* PdGa–c-BN(110) interface: DFT-r2SCAN interfacial energy σ 3.89 J m-2